* Zr4HgC2Bi (P-6m2, #187): r²SCAN density 8.999 g/cm³, mean distance to the nearest neighbour 2.522 Å, lattice constant a 3.408 Å, lattice constant c 14.65 Å, mean distance from the Hg site to its 6 nearest neighbours 3.120 Å
* Cd4ZnS5 (R3m, #160), +1.6% equibiaxial strain in (0001): HSE06 calculated band gap 2.19 eV
* ZrTa5Si4 (P4/m): r²SCAN volume 16.1 Å³/atom
* Ir8Li3CuGe4 (I4/mmm, #139): r²SCAN volume 13.1 Å³/atom
* HfSi4C4Sn (Cm, #8): GGA-PBEsol density 5.589 g/cm³, mean distance to the nearest neighbour 1.936 Å, lattice constant a 10.23 Å, lattice constant b 3.146 Å, lattice constant c 8.453 Å, β of the conventional cell 91.43 °
* In2SeS (P-3m1, #164): r²SCAN+D3(BJ) mean electron effective mass 0.15 m_e
* Ir4Ni5 (I4/mmm): r²SCAN density 15.42 g/cm³, mean distance to the nearest neighbour 2.512 Å, lattice constant a 9.302 Å, lattice constant c 2.643 Å, mean distance from the Ni site to its 10 nearest neighbours 2.560 Å
* orthorhombic NiGe, shear strain of +1.2% between the [100] and [001] directions: GGA-PBEsol density of states within about 0.2 eV of the Fermi level 0.300 states/eV per atom, energy relative to the unstrained cell 0.681 meV/atom, shear stress 1.381 GPa
* TaCoGe2 (P4/nmm, #129): r²SCAN density of states within about 0.2 eV of the Fermi level 0.444 states/eV per atom, shear modulus (Hill average) 105.0 GPa, Young's modulus (Hill average) 263.7 GPa, elastic constant C11 296.1 GPa, elastic constant C12 135.0 GPa, elastic constant C13 123.1 GPa
* MnPd2 (Fmmm, #69): AM05 net magnetic moment 0.00 μB/atom
* GaBi (I4/m, #87), pressurized to 3 GPa: PET-OMat-S (machine-learned potential) volume 25.5 Å³/atom
* GaAl4As4Sb (Imm2, #44), +0.75% equibiaxial strain in (001): SCAN calculated band gap 1.17 eV